Simulation summary

## trigonal YMgPt2Ga2 [P-3m1]
r²SCAN results
states at the Fermi level per eV per atom of its element (Y 4d): 0.61
states at the Fermi level per eV per atom of its element (Pt 5d): 0.25
states at the Fermi level per eV per atom of its element (Ga 4s): 0.050
states at the Fermi level per eV per atom of its element (Ga 4p): 0.56

## orthorhombic Nb12PdAl3 [Pmmm]
r²SCAN results
states at the Fermi level per eV per atom of its element (Nb 4d): 1.33
states at the Fermi level per eV per atom of its element (Pd 4d): 0.44
states at the Fermi level per eV per atom of its element (Al 3p): 0.35

## tetragonal Sr2Ni3AgAs4 [P-4m2]
r²SCAN results
states at the Fermi level per eV per atom of its element (Sr 4d): 0.16
states at the Fermi level per eV per atom of its element (Ni 3d): 0.56
states at the Fermi level per eV per atom of its element (Ag 4d): 0.084
states at the Fermi level per eV per atom of its element (As 4s): 0.027
states at the Fermi level per eV per atom of its element (As 4p): 0.29

## monoclinic Sc2PtGa [P21/m]
r²SCAN results
states at the Fermi level per eV per atom of its element (Sc 3d): 0.48
states at the Fermi level per eV per atom of its element (Pt 5d): 0.12
states at the Fermi level per eV per atom of its element (Ga 4s): 0.019
states at the Fermi level per eV per atom of its element (Ga 4p): 0.39

## Co2FePdSe6 [R3]
r²SCAN results
states at the Fermi level per eV per atom of its element (Co 3d): 0.61
states at the Fermi level per eV per atom of its element (Fe 3d): 1.48
states at the Fermi level per eV per atom of its element (Pd 4d): 0.25
states at the Fermi level per eV per atom of its element (Se 4p): 0.38

## tetragonal Nb2VFe5B2 [P4/mbm]
r²SCAN results
states at the Fermi level per eV per atom of its element (Nb 4d): 0.31
states at the Fermi level per eV per atom of its element (V 3d): 0.28
states at the Fermi level per eV per atom of its element (Fe 3d): 0.46
states at the Fermi level per eV per atom of its element (B 2p): 0.086

## tetragonal TbFeSi [P4/nmm]
r²SCAN results
states at the Fermi level per eV per atom of its element (Tb 5d): 0.96
states at the Fermi level per eV per atom of its element (Fe 3d): 0.96
states at the Fermi level per eV per atom of its element (Si 3p): 0.16

## tetragonal Sc3TiPt12 [P4/mmm]
r²SCAN results
states at the Fermi level per eV per atom of its element (Sc 3d): 0.13
states at the Fermi level per eV per atom of its element (Ti 3d): 0.19
states at the Fermi level per eV per atom of its element (Pt 5d): 0.67

## tetragonal CdPa4O10 [I4/m]
r²SCAN results
states at the Fermi level per eV per atom of its element (Cd 4d): 0.001
states at the Fermi level per eV per atom of its element (Pa 6d): 0.044
states at the Fermi level per eV per atom of its element (Pa 5f): 1.24
states at the Fermi level per eV per atom of its element (O 2p): 0.017

## rhombohedral Ca2Mg2Pd15 [R-3m]
r²SCAN results
states at the Fermi level per eV per atom of its element (Ca 3d): 0.13
states at the Fermi level per eV per atom of its element (Pd 4d): 1.02

## TiTaSi2Sb2 [P4mm]
r²SCAN results
states at the Fermi level per eV per atom of its element (Ti 3d): 0.70
states at the Fermi level per eV per atom of its element (Ta 5d): 0.49
states at the Fermi level per eV per atom of its element (Si 3p): 0.079
states at the Fermi level per eV per atom of its element (Sb 5s): 0.008
states at the Fermi level per eV per atom of its element (Sb 5p): 0.13

## orthorhombic CrCoIr2 [Amm2]
r²SCAN results
states at the Fermi level per eV per atom of its element (Cr 3d): 0.69
states at the Fermi level per eV per atom of its element (Co 3d): 0.95
states at the Fermi level per eV per atom of its element (Ir 5d): 0.58

## monoclinic Ni3Pt4Al2 [C2/m]
r²SCAN results
states at the Fermi level per eV per atom of its element (Ni 3d): 1.09
states at the Fermi level per eV per atom of its element (Pt 5d): 0.45
states at the Fermi level per eV per atom of its element (Al 3p): 0.19

## tetragonal YNiAuSi2 [I-4m2]
r²SCAN results
states at the Fermi level per eV per atom of its element (Y 4d): 0.44
states at the Fermi level per eV per atom of its element (Ni 3d): 0.55
states at the Fermi level per eV per atom of its element (Au 5d): 0.10
states at the Fermi level per eV per atom of its element (Si 3p): 0.22

## trigonal MgIr2Zn3Si2 [P3m1]
r²SCAN results
states at the Fermi level per eV per atom of its element (Ir 5d): 0.21
states at the Fermi level per eV per atom of its element (Zn 3d): 0.006
states at the Fermi level per eV per atom of its element (Si 3p): 0.24

## orthorhombic Ca7Tl2PbN2 [Cmmm]
r²SCAN results
states at the Fermi level per eV per atom of its element (Ca 3d): 0.24
states at the Fermi level per eV per atom of its element (Tl 6s): 0.018
states at the Fermi level per eV per atom of its element (Tl 6p): 0.81
states at the Fermi level per eV per atom of its element (Pb 6s): 0.004
states at the Fermi level per eV per atom of its element (Pb 6p): 1.05
states at the Fermi level per eV per atom of its element (N 2p): 0.089

## orthorhombic V5Zn [Cmmm]
r²SCAN results
states at the Fermi level per eV per atom of its element (V 3d): 0.82
states at the Fermi level per eV per atom of its element (Zn 3d): 0.021

## orthorhombic YBi2RuO8 [Cmmm]
r²SCAN results
states at the Fermi level per eV per atom of its element (Y 4d): 0.022
states at the Fermi level per eV per atom of its element (Bi 6s): 0.14
states at the Fermi level per eV per atom of its element (Bi 6p): 0.010
states at the Fermi level per eV per atom of its element (Ru 4d): 0.18
states at the Fermi level per eV per atom of its element (O 2p): 0.099

## Sc4PtGa3 [P4/mmm]
r²SCAN results
states at the Fermi level per eV per atom of its element (Sc 3d): 0.45
states at the Fermi level per eV per atom of its element (Pt 5d): 0.21
states at the Fermi level per eV per atom of its element (Ga 4s): 0.041
states at the Fermi level per eV per atom of its element (Ga 4p): 0.16

## monoclinic Zr2AuGa2 [C2/m]
r²SCAN results
states at the Fermi level per eV per atom of its element (Zr 4d): 0.62
states at the Fermi level per eV per atom of its element (Au 5d): 0.089
states at the Fermi level per eV per atom of its element (Ga 4s): 0.009
states at the Fermi level per eV per atom of its element (Ga 4p): 0.16

## trigonal Ni2Se3 [P-31c]
r²SCAN results
states at the Fermi level per eV per atom of its element (Ni 3d): 0.41
states at the Fermi level per eV per atom of its element (Se 4p): 0.41

## orthorhombic LaYRh2 [Amm2]
r²SCAN results
states at the Fermi level per eV per atom of its element (La 5d): 0.25
states at the Fermi level per eV per atom of its element (La 4f): 0.027
states at the Fermi level per eV per atom of its element (Y 4d): 0.22
states at the Fermi level per eV per atom of its element (Rh 4d): 0.14

## tetragonal Ca2InBiN [P4/mmm]
r²SCAN results
states at the Fermi level per eV per atom of its element (Ca 3d): 0.065
states at the Fermi level per eV per atom of its element (In 5s): 0.19
states at the Fermi level per eV per atom of its element (In 5p): 0.15
states at the Fermi level per eV per atom of its element (Bi 6s): 0.019
states at the Fermi level per eV per atom of its element (Bi 6p): 0.13
states at the Fermi level per eV per atom of its element (N 2p): 0.12

## BaLa2Ni4Ga2 [C2/m]
r²SCAN results
states at the Fermi level per eV per atom of its element (Ba 5d): 0.46
states at the Fermi level per eV per atom of its element (La 5d): 0.82
states at the Fermi level per eV per atom of its element (La 4f): 0.074
states at the Fermi level per eV per atom of its element (Ni 3d): 0.52
states at the Fermi level per eV per atom of its element (Ga 4s): 0.029
states at the Fermi level per eV per atom of its element (Ga 4p): 0.56

## Sr3Ca2Pt2 [C2/m]
r²SCAN results
states at the Fermi level per eV per atom of its element (Sr 4d): 0.35
states at the Fermi level per eV per atom of its element (Ca 3d): 0.18
states at the Fermi level per eV per atom of its element (Pt 5d): 0.053

## orthorhombic AlSnP14 [Pnma]
r²SCAN results
states at the Fermi level per eV per atom of its element (Al 3p): 0.19
states at the Fermi level per eV per atom of its element (Sn 5s): 0.009
states at the Fermi level per eV per atom of its element (Sn 5p): 0.21
states at the Fermi level per eV per atom of its element (P 3p): 0.20

## monoclinic Ni5Pt2Cu2 [C2/m]
r²SCAN results
states at the Fermi level per eV per atom of its element (Ni 3d): 1.23
states at the Fermi level per eV per atom of its element (Pt 5d): 0.58
states at the Fermi level per eV per atom of its element (Cu 3d): 0.23

## ZrTiNi4 [F-43m]
r²SCAN results
states at the Fermi level per eV per atom of its element (Zr 4d): 0.95
states at the Fermi level per eV per atom of its element (Ti 3d): 1.73
states at the Fermi level per eV per atom of its element (Ni 3d): 0.69

## tetragonal HfPtAl5 [P4/mmm]
r²SCAN results
states at the Fermi level per eV per atom of its element (Hf 5d): 0.65
states at the Fermi level per eV per atom of its element (Pt 5d): 0.12
states at the Fermi level per eV per atom of its element (Al 3p): 0.19

## orthorhombic Y2FeRh2Ir2B4 [Fmmm]
r²SCAN results
states at the Fermi level per eV per atom of its element (Y 4d): 0.21
states at the Fermi level per eV per atom of its element (Fe 3d): 0.55
states at the Fermi level per eV per atom of its element (Rh 4d): 0.11
states at the Fermi level per eV per atom of its element (Ir 5d): 0.10
states at the Fermi level per eV per atom of its element (B 2p): 0.073

## tetragonal PrAg2Si2 [I4/mmm]
r²SCAN results
states at the Fermi level per eV per atom of its element (Pr 5d): 0.41
states at the Fermi level per eV per atom of its element (Ag 4d): 0.050
states at the Fermi level per eV per atom of its element (Si 3p): 0.23

## La2Ni3RuSi4 [P-4m2]
r²SCAN results
states at the Fermi level per eV per atom of its element (La 5d): 0.56
states at the Fermi level per eV per atom of its element (La 4f): 0.056
states at the Fermi level per eV per atom of its element (Ni 3d): 0.29
states at the Fermi level per eV per atom of its element (Ru 4d): 0.58
states at the Fermi level per eV per atom of its element (Si 3p): 0.26